{"formula": "rhombohedral Al4C5Si2", "sg": "#166", "case": "NSP calculation", "xc": "r²SCAN", "density [g/cm³]": 3.07, "cohesive energy [eV/atom]": 5.79}
{"formula": "LiSiN", "sg": "P63mc", "xc": "HSE", "theoretical least direct gap [eV]": 2.01}
{"formula": "trigonal CrIrO6Sc", "sg": "#163", "xc": "r²SCAN", "magnetic moment [μB per atom]": 0.00}
{"formula": "monoclinic SbSe2Tl", "sg": "#14", "xc": "r²SCAN", "formation energy [eV per atom]": -0.39}